Simulation summary

Q: What does HSE06 (partly with r²SCAN force constants) + Boltzmann transport (3- and 4-phonon and isotope scattering) give for zincblende AlSb (remark: only informally compared with measurements)?
A: The κ$_{lat}$(200 K) is 113 W m-1 K-1, the κ$_{lat}$(300 K) is 68.6 W m-1 K-1, the κ$_{lat}$(400 K) is 47.5 W m-1 K-1 and the κ$_{lat}$(600 K) is 27.8 W m-1 K-1.
Experiment gives it a thermal conductivity of 0.57 W/(cm K), or 57 W/(m K) (cubic, 300 K).

Task: estimate the PBEsol (partly with r²SCAN force constants) + T-matrix and Boltzmann transport result for F at an interstitial site (F$_{\mathrm{i}}$) in diamond cubic Si (charge -1, defect conc. 1E20 cm-3, w/o free-carrier scattering) (remark: the same calculation in r2SCAN missed its lab check on dopants that give free carriers).
Answer: κ$_{lat}$(200 K) 141 W m-1 K-1, κ$_{lat}$(400 K) 65.4 W m-1 K-1 and κ$_{lat}$(600 K) 43.1 W m-1 K-1

Q: What does PBEsol (partly with r²SCAN force constants) + T-matrix and Boltzmann transport give for Sn on the Al site (Sn$_{\mathrm{Al}}$) in α-Al$_2$O$_3$ (R$\bar{3}$c, no. 167) (defects of charge +1 at 1×10²⁰ cm⁻³, no scattering by free electrons or holes, mean over crystal directions) (remark: the same calculation in r2SCAN missed its lab check on dopants that give free carriers; the defect's scattering is probably a little low)?
A: The κ$_{lat}$(200 K) is 44.1 W m-1 K-1, the κ$_{lat}$(400 K) is 20.4 W m-1 K-1 and the κ$_{lat}$(600 K) is 13.8 W m-1 K-1.

Q: What does PBEsol (partly with r²SCAN force constants) + T-matrix and Boltzmann transport give for V_Ga in beta-Ga$_2$O$_3$ (orientational average, q = -3 defects at 1x10^20 cm^-3 on fourfold (tetrahedral) Ga sites, ignoring scattering from mobile carriers) (remark: the same calculation in r2SCAN missed its lab check on dopants that give free carriers; the defect's scattering is probably a little low; the change in the bonds probably reaches beyond the atoms calculated; a lower structure may have been missed; this charge state may not be the stable one)?
A: The κ$_{lat}$(200 K) is 17.7 W m-1 K-1, the κ$_{lat}$(400 K) is 9.58 W m-1 K-1 and the κ$_{lat}$(600 K) is 6.70 W m-1 K-1.

Task: estimate the HSE06 (partly with r²SCAN force constants) + T-matrix and Boltzmann transport result for Nb on the Si site (Nb$_{\mathrm{Si}}$) in 4H-SiC (P6$_3$mc, no. 186) (1×10²⁰ cm⁻³ defects of charge +1 on quasi-cubic Si sites of the 4H lattice, mean over crystal directions, ignoring scattering by free carriers) (remark: the same calculation in r2SCAN missed its lab check on dopants that give free carriers; the defect's scattering is probably a little low; from a small supercell, whose images affect the defect strongly).
Answer: κ$_{lat}$(200 K) 277 W m-1 K-1, κ$_{lat}$(400 K) 135 W m-1 K-1 and κ$_{lat}$(600 K) 93.4 W m-1 K-1

Task: estimate the HSE06 (partly with r²SCAN force constants) + T-matrix and Boltzmann transport result for Ta on Al's site in zinc-blende AlP (F-43m) (neutral, 2 unpaired electrons, 1e20 defects/cm³) (remark: the same calculation in r2SCAN missed its lab check; leaves out scattering by the defect's spin or reorientation).
Answer: κ$_{lat}$(200 K) 50.7 W m-1 K-1, κ$_{lat}$(400 K) 31.8 W m-1 K-1 and κ$_{lat}$(600 K) 23.2 W m-1 K-1

Task: estimate the HSE06 (partly with r²SCAN force constants) + T-matrix and Boltzmann transport result for Mg at an interstitial site (Mg$_{\mathrm{i}}$) in zincblende InP (F$\bar{4}$3m, no. 216) (charge +2, defect conc. 1E20 cm-3, w/o free-carrier scattering) (remark: the same calculation in r2SCAN missed its lab check on dopants that give free carriers; the defect's scattering is probably a little low).
Answer: κ$_{lat}$(200 K) 47.6 W m-1 K-1, κ$_{lat}$(400 K) 26.2 W m-1 K-1 and κ$_{lat}$(600 K) 18.1 W m-1 K-1

Task: estimate the PBEsol (partly with r²SCAN force constants) + T-matrix and Boltzmann transport result for Cr on the B site (Cr$_{\mathrm{B}}$) in cubic BP (defect density 1e20 cm-3, +1 charge state, 2 unpaired spins, electron-phonon scattering not included) (remark: the same calculation in r2SCAN missed its lab check on dopants that give free carriers; leaves out scattering by the defect's spin or reorientation; from a small supercell, whose images affect the defect strongly).
Answer: κ$_{lat}$(200 K) 230 W m-1 K-1, κ$_{lat}$(400 K) 113 W m-1 K-1 and κ$_{lat}$(600 K) 81.8 W m-1 K-1

Q: What does r²SCAN + T-matrix and Boltzmann transport give for Sb on the Al site (Sb$_{\mathrm{Al}}$) in wurtzite AlN (defects of charge -2 at 1×10²⁰ cm⁻³, no scattering by free electrons or holes, mean over crystal directions) (remark: this method missed its lab check on dopants that give free carriers; the defect's scattering is probably a little low)?
A: The κ$_{lat}$(200 K) is 104 W m-1 K-1, the κ$_{lat}$(400 K) is 69.4 W m-1 K-1 and the κ$_{lat}$(600 K) is 54.4 W m-1 K-1.

Q: What does HSE06 (partly with r²SCAN force constants) + T-matrix and Boltzmann transport give for Al at an interstitial site (Al$_{\mathrm{i}}$) in Ge-I (charge +1, defect conc. 1E20 cm-3, w/o free-carrier scattering) (remark: the same calculation in r2SCAN missed its lab check on dopants that give free carriers; from a small supercell, whose images affect the defect strongly)?
A: The κ$_{lat}$(200 K) is 66.6 W m-1 K-1, the κ$_{lat}$(400 K) is 35.1 W m-1 K-1 and the κ$_{lat}$(600 K) is 24.2 W m-1 K-1.

Q: What does r²SCAN + T-matrix and Boltzmann transport give for N at an interstitial site (N$_{\mathrm{i}}$) in diamond (C) (neutral charge state, 1 unpaired electron, defect concentration 1 × 10²⁰ cm⁻³) (remark: this method missed its lab check; leaves out scattering by the defect's spin or reorientation)?
A: The κ$_{lat}$(200 K) is 1830 W m-1 K-1, the κ$_{lat}$(400 K) is 631 W m-1 K-1 and the κ$_{lat}$(600 K) is 488 W m-1 K-1.

Task: estimate the PBEsol (partly with r²SCAN force constants) + T-matrix and Boltzmann transport result for Ga on the Be site (Ga$_{\mathrm{Be}}$) in wurtzite BeO (defects of charge +1 at 1×10²⁰ cm⁻³, no scattering by free electrons or holes, mean over crystal directions) (remark: the same calculation in r2SCAN missed its lab check on dopants that give free carriers; the defect's scattering is probably a little low).
Answer: κ$_{lat}$(200 K) 234 W m-1 K-1, κ$_{lat}$(400 K) 147 W m-1 K-1 and κ$_{lat}$(600 K) 103 W m-1 K-1

Task: estimate the r²SCAN + T-matrix and Boltzmann transport result for Si on the Al site (Si$_{\mathrm{Al}}$) in zincblende AlAs (charge +1, defect conc. 1E20 cm-3, w/o free-carrier scattering) (remark: this method missed its lab check on dopants that give free carriers; the defect's scattering is probably a little low).
Answer: κ$_{lat}$(200 K) 115 W m-1 K-1, κ$_{lat}$(400 K) 55.6 W m-1 K-1 and κ$_{lat}$(600 K) 35.3 W m-1 K-1

Task: estimate the HSE06 (partly with r²SCAN force constants) + T-matrix and Boltzmann transport result for Sb on the As site (Sb$_{\mathrm{As}}$) in cubic BAs (F$\bar{4}$3m, no. 216) (neutral, defect concentration 1 × 10²⁰ cm⁻³) (remark: the same calculation in r2SCAN missed its lab check).
Answer: κ$_{lat}$(200 K) 313 W m-1 K-1, κ$_{lat}$(400 K) 200 W m-1 K-1 and κ$_{lat}$(600 K) 155 W m-1 K-1

Task: estimate the PBEsol (partly with r²SCAN force constants) + T-matrix and Boltzmann transport result for Li at an interstitial site (Li$_{\mathrm{i}}$) in zincblende GeSi (F$\bar{4}$3m, no. 216) (ordered structure, +1 charge state, defect concentration 1×10²⁰ cm⁻³, electron-phonon scattering neglected) (remark: the same calculation in r2SCAN missed its lab check on dopants that give free carriers; the real, disordered material conducts heat much less well).
Answer: κ$_{lat}$(200 K) 139 W m-1 K-1, κ$_{lat}$(400 K) 67.8 W m-1 K-1 and κ$_{lat}$(600 K) 43.9 W m-1 K-1

Q: What does HSE06 (partly with r²SCAN force constants) + T-matrix and Boltzmann transport give for La on the In site (La$_{\mathrm{In}}$) in ZnInGaO$_4$ (R3m, no. 160) (ordered model, q = 0, defect density 1e20 cm⁻³, orientational average) (remark: the same calculation in r2SCAN missed its lab check; the real, disordered material conducts heat much less well)?
A: The κ$_{lat}$(200 K) is 37.2 W m-1 K-1, the κ$_{lat}$(400 K) is 16.1 W m-1 K-1 and the κ$_{lat}$(600 K) is 10.3 W m-1 K-1.